Calculated properties

As2In3N (P3m1) (+1.5% axial strain in the [0001] direction) was studied in DFT-PBEsol, where its average DOS within approximately ±0.2 eV of the Fermi level equals 0.143 states/eV per atom, its E(ε) − E(0) equals 1.695 meV/atom and its longitudinal stress in uniaxial tension (+) or compression (−) equals 1.593 GPa.

Within PET-OMat-S+D3(BJ) (machine-learned potential), GeO3Zn (Amm2) (+0.8% axial strain in the [010] direction) is found to have an atomic volume of 15 Å^3/atom.